Calculated properties

| Crystal | Space group | Theory | Mean plasma frequency [eV] |
|---|---|---|---|
| YPdGa | Pnma | r²SCAN, from the Fermi surface | 3.78 |